{"formula": "adsorbate-free Ru(0001)", "case": "surface Ru atom (bonded to 9 Ru, and to O of the adsorbate; level with the adsorbate-free surface's top heavy atom) beside intact adsorbed BuPO3H2, surface coverage 0.63 nm⁻²", "xc": "r²SCAN+rVV10", "minimum bond distance r_min(Ru–Ru) [angstrom]": 2.60, "maximum Ru–Ru bond length [angstrom]": 2.73, "r(Ru_surf–O_ads) [angstrom]": 2.14}